Calculations on As substituting for Si at the (101) twin boundary in C54 TiSi2 (substituting for Si 2.1 Å from the boundary plane, one solute atom per 0.80 nm², with a the shortest axis and c the longest) with r2SCAN meta-GGA (remark: not checked against measurements) yield a ΔE_seg from a substitutional site in bulk TiSi₂ (negative = attractive) of 0.21 eV.